Computed values

| formula | symmetry | case | functional | remark | ionization energy [eV] |
|---|---|---|---|---|---|
| CsRb4Br5 | I4/mmm | (110) surface, 10.4 Å film | HSE06 | - | 6.5 |
| HgNaF3(11-20) surface | R3c, #161 | 11.7 Å film | MS0 | - | 7.2 |
| Ga2HgPo4(101) surface | I-42m, #121 | 11.0 Å film | HISS+SOC | - | 4.7 |
| RbKNaSb | F-43m | (110) surface, 5.8 Å film | TASK | - | 1.2 |
| Sn2Ge3SeTe4(11-20) surface | R3m, #160 | 6.5 Å film | HSE06 | doubtful: the cell's symmetry or starting geometry may have kept it from a lower structure | 5.1 |
| In6PSb5(100) surface | C2, #5 | 6.8 Å film | PBEsol | - | 4.7 |
| Mg2SrI6 | - | substitutional Br on the I site (BrI) (next to 2 Mg and 1 Sr) in a sheet, 1 in 18 | HSE06 | - | 7.2 |
| PbF3 | - | (001) film, about 9 Å thick, with Br for the outermost F | HSE06 | - | 8.2 |
| AuPb2I7(100) surface | P-1, #2 | 12.9 Å film | PBEsol+D3(BJ) | - | 5.7 |
| Ga2Al3P5 | C2 | (100) surface, 12.9 Å film | HSE03 | - | 5.4 |
| CaRbCO3F(11-20) surface | P-6m2, #187 | 5.1 Å film | HSE12 | - | 7.0 |
| ZnLaPO(101) surface | P4/nmm, #129 | 10.9 Å film | PBEsol | - | 2.9 |
| InZnAsTe(11-20) surface | R3m, #160 | 10.7 Å film | r²SCAN+rVV10 | - | 5.3 |
| CdTlRbSe2(010) surface | C2/m, #12 | 4.4 Å film | PBEsol | - | 4.0 |
| KLi2AcBi2 | P-3m1 | (11-20) surface, 9.8 Å film | HSE06 | - | 3.6 |
| MoZrS2Te2 | Cm, #8 | sheet, 1 layer | HISS | doubtful | 6.4 |
| SnCdAsSb(11-20) surface | R3m, #160 | 4.4 Å film | MS-PBEl | - | 5.0 |
| CdMgSSe(110) surface | Pmn2_1, #31 | 10.8 Å film | r2SCAN | - | 6.3 |
| Ge2Si5C(010) surface | Cm, #8 | 9.2 Å film | PBEsol | - | 4.7 |
| CdZnS2 | P-4m2 | (100) surface, 5.9 Å film | HSE06 | - | 6.5 |
| fergusonite TaGdO4(010) surface | C2/c, #15 | 5.5 Å film | PBEsol | - | 7.0 |
| SnHf2Se6 | - | substitutional vanadium on the Sn site in a sheet, 1 in 4 | HSE06 | - | 6.3 |
| InBP2 | P3m1 | (11-20) surface, 9.0 Å film | HSE06 | - | 5.1 |
| Ga3InP3Sb(11-20) surface | P3m1, #156 | 8.1 Å film | r2SCAN | - | 5.2 |